formula & space group & system & functional & remark & result & lab value \\
\hline
orthorhombic ordered PbHg3Se2Te1.5S0.5 & Fmm2 & - & WC & doubtful: it includes the strain energy of another functional's geometry & formation energy per atom -0.2 eV per atom & - \\
trigonal Hf2W7 & P-3m1 & - & r2SCAN meta-GGA & - & length of lattice vector a 4.563 Å; length of lattice vector c 8.366 Å; density ρ 18.09 g/cm³; ⟨dNN⟩ 2.725 Å & - \\
UPb3 & P4/mmm & - & HSE06 hybrid DFT & - & density of states within about 0.4 eV of the Fermi energy 0.453 states/eV per atom; max. atomic spin moment ms 2.839 μ_B & UPb3 (AuCu3 type, Pm-3m): ordered moment = 1.7 μB (for U, neutron diffraction or Mössbauer) \\
tetragonal perovskite strontium stannate & - & -1.5% (001) biaxial strain & r2SCAN meta-GGA & doubtful & hole eff. mass (directional harmonic avg.) 2.125 mₑ & - \\
monoclinic indium monoselenide & C2/m & -1.5% (100) biaxial strain, out-of-plane dimension fixed & HSE06+D3 & - & computed VBM–CBM gap 2.0 eV & unstrained InSe (γ, R3m): band gap = 1.26 eV (single crystal, 300 K, direct) \\
monoclinic ZrScAg8 & C2/m & - & DFT (PBEsol) & - & density ρ 9.456 g/cm³; ⟨dNN⟩ 2.871 Å; length of lattice vector a 4.994 Å; cell parameter along the b axis 14.57 Å; length of lattice vector c 4.995 Å; lattice angle β of the conventional cell 105.1 deg & - \\
TiV2NbO8 & P2/m & at 2.5 GPa & r2SCAN meta-GGA & - & computed VBM–CBM gap 0.0 eV & - \\
tetragonal CrCo7 & P4/mmm & - & PET-OMat-S (machine-learned potential) & - & modulus of rigidity (Hill average) 111.3 GPa; Young's modulus (Voigt–Reuss–Hill average) 272.9 GPa; elastic stiffness coefficient c11 344.6 GPa; elastic stiffness coefficient c12 29.17 GPa; elastic stiffness coefficient c13 123.0 GPa; elastic stiffness coefficient c33 251.3 GPa & - \\
monoclinic PtZn2Ag2 & Cm & - & r2SCAN meta-GGA & - & average distance from the Zn site to its 12 nearest neighbors 2.839 Å & - \\
tetragonal Mn2PdAuSb2 & P-4m2 & - & r2SCAN meta-GGA & - & computed VBM–CBM gap 0.0 eV & - \\
CaRu4Sb12 skutterudite & - & - & DFT (PBEsol) & - & incompressibility 96 GPa & - \\
trigonal InSnO3 & P-31m & - & SevenNet-0 (machine-learned potential) & - & elastic stiffness coefficient c44 6.47 GPa; isotropic Poisson ratio (VRH) 0.370; longitudinal wave velocity of the polycrystalline aggregate 4.168 km/s; vt (polycrystal) 1.893 km/s; Debye temperature derived from elastic moduli 242.2 K & - \\